Compound; Space group; Case; Functional; Remark; Result
Os2Ge3; P-4c2; -; HSE06 with spin-orbit coupling where it matters, at 300 K; -; electron density-of-states effective mass (HSE06) 2.52 m0
ZrAuIn; F-43m; -; HSE06 with spin-orbit coupling where it matters, at 300 K; -; electron density-of-states effective mass (HSE06) 1.05 m0
SmAgO2; R-3m; -; HSE; without spin-orbit coupling; "electron density-of-states effective mass (HSE06) 0.63 m0; N_v*K* (electrons, HSE06) 1.1; effective mass m* of electrons along the axis of smallest mass from the HSE06 hybrid functional 0.39 m0; HSE06 electron effective mass along the heaviest direction 0.85 m0; HSE06 minimum direct CB1–CB2 splitting near the CBM 2.94 eV; assured Fermi surface complexity factor for electrons from HSE06 1.1"
ordered CdSn0.5Si0.5As2; I-4; -; HSE06 with spin-orbit coupling where it matters, at 300 K; -; electron density-of-states effective mass (HSE06) 0.06 m0
InAs; P42/mnm; -; HSE06 with spin-orbit coupling where it matters, at 300 K; -; electron density-of-states effective mass (HSE06) 0.04 m0
ilmenite-type ZnTiO3; -; carriers: electrons; HSE06 with spin-orbit coupling where it matters, at 300 K; -; electron density-of-states effective mass (HSE06) 12.68 m0
CdIn4P4S; R3m; -; HSE06 with spin-orbit coupling where it matters, at 300 K; -; electron density-of-states effective mass (HSE06) 0.10 m0
Ba3Ti3O6(BO3)2; P-62m; carriers: electrons; HSE06 with spin-orbit coupling where it matters, at 300 K; -; electron density-of-states effective mass (HSE06) 1.38 m0
ordered AgIn0.5Al0.5Se2; I-4; -; HSE06 with spin-orbit coupling where it matters, at 300 K; -; electron density-of-states effective mass (HSE06) 0.14 m0
Ba3Ge2P4; P2_1/c; -; HSE06 with spin-orbit coupling where it matters, at 300 K; -; electron density-of-states effective mass (HSE06) 1.89 m0
AgZn3GaS5; P1; -; HSE06 with spin-orbit coupling where it matters, at 300 K; -; electron density-of-states effective mass (HSE06) 0.21 m0
PbAl2S4; I422; -; HSE06 with spin-orbit coupling where it matters, at 300 K; -; electron density-of-states effective mass (HSE06) 0.30 m0
Ag2ZnGeS4; Pc; carriers: electrons; HSE06 with spin-orbit coupling where it matters, at 300 K; -; electron density-of-states effective mass (HSE06) 0.21 m0
Cu2BeSiS4; I-42m; -; HSE06 with spin-orbit coupling where it matters, at 300 K; -; electron density-of-states effective mass (HSE06) 1.21 m0
TlTbCl4; C2/c; -; HSE06 with spin-orbit coupling where it matters, at 300 K; without spin-orbit coupling; electron density-of-states effective mass (HSE06) 3.62 m0
AgInSnS4; Imma; -; HSE06 with spin-orbit coupling where it matters, at 300 K; -; electron density-of-states effective mass (HSE06) 0.19 m0
ZnMoN2; P6_3/mmc; carriers: electrons; HSE06 with spin-orbit coupling where it matters, at 300 K; -; electron density-of-states effective mass (HSE06) 1.74 m0
chalcopyrite AgAlS2; -; -; HSE06 with spin-orbit coupling where it matters, at 300 K; -; electron density-of-states effective mass (HSE06) 0.24 m0
AgZnInTe3; Cm; -; HSE06 with spin-orbit coupling where it matters, at 300 K; -; electron density-of-states effective mass (HSE06) 0.09 m0
Mg2SnS4; Pnma; -; HSE06 with spin-orbit coupling where it matters, at 300 K; -; electron density-of-states effective mass (HSE06) 0.51 m0
tetragonal TlInTe2; -; -; HSE06 with spin-orbit coupling where it matters, at 300 K; -; electron density-of-states effective mass (HSE06) 0.88 m0
AgMn3Cl8; C2/m; -; HSE06 with spin-orbit coupling where it matters, at 300 K; without spin-orbit coupling; electron density-of-states effective mass (HSE06) 2.02 m0
α-AgGaO2; -; -; HSE; -; "electron density-of-states effective mass (HSE06) 0.38 m0; N_v*K* (electrons, HSE06) 1.1; effective mass m* of electrons along the axis of smallest mass from the HSE06 hybrid functional 0.25 m0; HSE06 electron effective mass along the heaviest direction 0.49 m0; assured Fermi surface complexity factor for electrons from HSE06 1.1; assured electron density-of-states effective mass (HSE06) 0.38 m0"
spinel CdIn2O4; Fd-3m; -; HSE06 with spin-orbit coupling where it matters, at 300 K; -; electron density-of-states effective mass (HSE06) 0.23 m0